Simulation summary

P-site C (C_P) in Sr3AlP3 in Cmce, no. 64 (Wyckoff position 8f (0, 0.21, 0.4)) was studied in r²SCAN+rVV10 with HSE06 band edges, where its transition level ε(0/1-) measured from the VBM equals 0.74 eV and its transition level ε(0/1-) measured down from the CBM equals 1.06 eV. Within HSE, O-site Cl (Cl_O) in TiSn2O4 in P4_2/mbc, no. 135 (Wyck. 8h, x/a = 0.1, y/b = 0.62, z/c = 0) is found to have a transition level ε(1+/0) measured from the VBM of 1.41 eV and a transition level ε(1+/0) measured down from the CBM of 0.54 eV. Si-site B adjacent to the F interstitial (B_Si–F_i) in 4H-SiC was studied in HSE (remark: B_Si–F_i can rearrange into a lower defect), where its transition level ε(0/2-) measured from the VBM equals 2.21 eV and its transition level ε(0/2-) measured down from the CBM equals 0.93 eV. Within r²SCAN with HSE06 band edges, Nd on the Ga site (Nd_Ga) in huntite-type NdGa3(BO3)4 (remark: 4f levels left out) is found to have a transition level ε(1+/0) measured from the VBM of 1.12 eV, a transition level ε(1+/0) measured down from the CBM of 5.52 eV, a transition level ε(0/1-) measured from the VBM of 5.80 eV, a transition level ε(0/1-) measured down from the CBM of 0.85 eV, a transition level ε(1-/2-) measured from the VBM of 5.96 eV and a transition level ε(1-/2-) measured down from the CBM of 0.69 eV. Zn-site Li adjacent to a missing Ga atom (Li_Zn–v_Ga) in InGaZnO4 in P2/m, no. 10 (long-range-ordered alloy) was studied in r²SCAN (remark: Li_Zn–v_Ga(0) can rearrange into a lower defect; the host may rearrange around Li_Zn–v_Ga(-1); Li_Zn–v_Ga can rearrange into a lower defect), where its transition level ε(0/1-) measured from the VBM equals 0.75 eV. Within r²SCAN, As-site N adjacent to a missing As atom (N_As–v_As) in zinc blende GaAs in F-43m, no. 216 (remark: N_As–v_As can rearrange into a lower defect) is found to have a transition level ε(3+/1+) measured from the VBM of -0.15 eV and a transition level ε(1+/1-) measured from the VBM of 0.53 eV. Within DD-RSH-CAM, Te-site N (N_Te) in CuHg2AlTe4 in Pmn2_1, no. 31 (site 2a: 0 0.14 0.65) is found to have a transition level ε(0/1-) measured from the VBM of 0.03 eV and a transition level ε(0/1-) measured down from the CBM of 1.28 eV. Within r²SCAN with HSE06 band edges, O-site F (F_O) in ScTiSbO6 in P-31c, no. 163 is found to have a transition level ε(1+/0) measured from the VBM of 3.62 eV, a transition level ε(1+/0) measured down from the CBM of 0.81 eV, a transition level ε(0/1-) measured from the VBM of 3.80 eV and a transition level ε(0/1-) measured down from the CBM of 0.63 eV. Hf-site Ga adjacent to Hf-site Y (Ga_Hf–Y_Hf) in ordered Hf0.5Zr0.5O2 in Pc, no. 7 (long-range-ordered alloy) was studied in r²SCAN (remark: the host may rearrange around Ga_Hf–Y_Hf(0)), where its transition level ε(0/1-) measured from the VBM equals -0.07 eV. Se-site Sb (Sb_Se) in BaSe2 in C2/c, no. 15 was studied in DD-RSH-CAM (remark: further charges may be stable), where its transition level ε(1+/1-) measured from the VBM equals 1.10 eV and its transition level ε(1+/1-) measured down from the CBM equals 0.89 eV. Within r²SCAN+rVV10 with HSE06 band edges, Si-site Ti (Ti_Si) in SiS2 in P2_1/c, no. 14 is found to have a transition level ε(1+/0) measured from the VBM of 0.11 eV, a transition level ε(1+/0) measured down from the CBM of 3.97 eV, a transition level ε(0/1-) measured from the VBM of 3.02 eV and a transition level ε(0/1-) measured down from the CBM of 1.07 eV. Within r²SCAN with HSE06 band edges, Ba-site Gd (Gd_Ba) in Ruddlesden-Popper Ba2SnO4 (remark: 4f levels left out) is found to have a transition level ε(1+/1-) measured from the VBM of 4.02 eV and a transition level ε(1+/1-) measured down from the CBM of 0.35 eV. O-site N adjacent to O-site N (N_O–N_O) in alpha-quartz SiO2 was studied in r²SCAN, where its transition level ε(1-/2-) measured from the VBM equals 4.12 eV. Within r²SCAN with HSE06 band edges, S-site N (N_S) in olivine-type MgAl2S4 (on the 4c site with fractional coordinates (0.42, 0.25, 0.29)) (remark: further charges may be stable) is found to have a transition level ε(0/1-) measured from the VBM of 0.95 eV and a transition level ε(0/1-) measured down from the CBM of 3.11 eV. Within HSE, an O self-interstitial (O_i) in Ba3V2O8 in R-3m, no. 166 is found to have a transition level ε(2+/1+) measured from the VBM of 0.77 eV, a transition level ε(2+/1+) measured down from the CBM of 4.61 eV, a transition level ε(1+/0) measured from the VBM of 1.06 eV, a transition level ε(1+/0) measured down from the CBM of 4.32 eV, a transition level ε(0/2-) measured from the VBM of 3.39 eV and a transition level ε(0/2-) measured down from the CBM of 1.99 eV. Within r²SCAN+rVV10 with HSE06 band edges, a missing In atom (v_In) in ScInSe2 in R3m, no. 160 is found to have a transition level ε(0/1-) measured from the VBM of 0.00 eV and a transition level ε(0/1-) measured down from the CBM of 0.39 eV. Within r²SCAN+rVV10 with HSE06 band edges, the H interstitial (H_i) in AcCl3 in P6_3/m, no. 176 is found to have a transition level ε(1+/1-) measured from the VBM of 3.91 eV and a transition level ε(1+/1-) measured down from the CBM of 2.46 eV. Within r²SCAN with HSE06 band edges, Sr-site Sm (Sm_Sr) in brownmillerite-type Sr2In2O5 (remark: 4f levels left out) is found to have a transition level ε(1+/0) measured from the VBM of 2.28 eV and a transition level ε(1+/0) measured down from the CBM of 0.03 eV. Interstitial In in CaIn2O4 in Fd-3m was studied in r²SCAN with HSE06 band edges, where its transition level ε(1+/0) measured from the VBM equals 3.51 eV and its transition level ε(1+/0) measured down from the CBM equals 0.05 eV. Within r²SCAN with HSE06 band edges, Se on the Zn site (Se_Zn) in ZnBeSe2 in I-42d, no. 122 is found to have a transition level ε(1-/2-) measured from the VBM of 2.45 eV and a transition level ε(1-/2-) measured down from the CBM of 1.16 eV. Measurements on ZnTe (F-43m) find a defect level above the valence band of 1.4 eV (for Cr, acceptor (-/0), substitutional on cation site). Zn-site Cr (Cr_Zn) in ZnTe in F-43m, no. 216 was studied in HSE, where its transition level ε(1+/0) measured from the VBM equals 0.11 eV, its transition level ε(1+/0) measured down from the CBM equals 2.21 eV, its transition level ε(0/1-) measured from the VBM equals 1.29 eV and its transition level ε(0/1-) measured down from the CBM equals 1.03 eV. N-site S (S_N) in Ba3P6O6N8 in P-3, no. 147 (6g site at (0.02, 0.33, 0.4)) was studied in r²SCAN with HSE06 band edges, where its transition level ε(1+/1-) measured from the VBM equals 3.62 eV, its transition level ε(1+/1-) measured down from the CBM equals 2.41 eV, its transition level ε(1-/2-) measured from the VBM equals 4.00 eV, its transition level ε(1-/2-) measured down from the CBM equals 2.03 eV, its transition level ε(2-/3-) measured from the VBM equals 4.80 eV and its transition level ε(2-/3-) measured down from the CBM equals 1.23 eV. C on O's site next to Mg on Ga's site in β-Ga2O3 in C2/m was studied in HSE, where its transition level ε(0/1-) measured from the VBM equals 3.36 eV, its transition level ε(0/1-) measured down from the CBM equals 0.82 eV, its transition level ε(1-/2-) measured from the VBM equals 3.82 eV and its transition level ε(1-/2-) measured down from the CBM equals 0.36 eV. Within DD-RSH-CAM, Mg-site Li (Li_Mg) in Mg2Al2S5 in P-3m1, no. 164 is found to have a transition level ε(1+/1-) measured from the VBM of 0.96 eV and a transition level ε(1+/1-) measured down from the CBM of 2.71 eV. Within HSE, the Ag interstitial (Ag_i) in monoclinic HfO2 in P2_1/c, no. 14 (remark: further charges may be stable) is found to have a transition level ε(3+/2+) measured from the VBM of 1.02 eV, a transition level ε(3+/2+) measured down from the CBM of 4.69 eV, a transition level ε(2+/1+) measured from the VBM of 1.49 eV, a transition level ε(2+/1+) measured down from the CBM of 4.22 eV, a transition level ε(1+/1-) measured from the VBM of 4.80 eV and a transition level ε(1+/1-) measured down from the CBM of 0.92 eV. O-site F (F_O) in double perovskite Ba2MgMoO6 was studied in r²SCAN with HSE06 band edges (remark: further charges may be stable), where its transition level ε(1+/0) measured from the VBM equals 2.67 eV and its transition level ε(1+/0) measured down from the CBM equals 0.79 eV. Within r²SCAN+rVV10 with HSE06 band edges, Tm on Sr's site in Sr3Al2As4 in C2/c (site 4e at 0 0.1 0.25) (remark: 4f levels left out) is found to have a transition level ε(1+/0) measured from the VBM of 1.74 eV and a transition level ε(1+/0) measured down from the CBM of 0.04 eV. Vanadium-site Ti (Ti_V) in V2O5 in Cmcm, no. 63 was studied in HSE, where its transition level ε(3+/2+) measured from the VBM equals 0.59 eV, its transition level ε(3+/2+) measured down from the CBM equals 3.11 eV, its transition level ε(2+/1+) measured from the VBM equals 1.80 eV, its transition level ε(2+/1+) measured down from the CBM equals 1.90 eV, its transition level ε(1+/1-) measured from the VBM equals 2.10 eV and its transition level ε(1+/1-) measured down from the CBM equals 1.60 eV. Within r²SCAN, a substitutional Zn impurity adjacent to the Ni interstitial (Zn_Si–Ni_i) in diamond cubic Si is found to have a transition level ε(0/1-) measured from the VBM of 0.41 eV. Within DD-RSH-CAM, a missing S atom (v_S) in AgZn3InS5 in P1, no. 1 (site 1a: 0.39 0.02 0.99) (remark: further charges may be stable) is found to have a transition level ε(2+/0) measured from the VBM of 1.21 eV and a transition level ε(2+/0) measured down from the CBM of 1.82 eV. As on Nb's site in NbO(AsO4) in P4/n was studied in HSE (remark: further charges may be stable), where its transition level ε(2+/1+) measured from the VBM equals 1.23 eV, its transition level ε(2+/1+) measured down from the CBM equals 3.61 eV, its transition level ε(1+/0) measured from the VBM equals 1.96 eV, its transition level ε(1+/0) measured down from the CBM equals 2.87 eV, its transition level ε(0/2-) measured from the VBM equals 3.52 eV and its transition level ε(0/2-) measured down from the CBM equals 1.32 eV. Within r²SCAN with HSE06 band edges, O vacancy in Si5O(PO4)6 in R-3 (site 18f at 0.06 0.21 0.96) (remark: further charges may be stable) is found to have a transition level ε(2+/0) measured from the VBM of 2.71 eV, a transition level ε(2+/0) measured down from the CBM of 5.13 eV, a transition level ε(0/1-) measured from the VBM of 7.13 eV, a transition level ε(0/1-) measured down from the CBM of 0.71 eV, a transition level ε(1-/2-) measured from the VBM of 7.74 eV and a transition level ε(1-/2-) measured down from the CBM of 0.10 eV.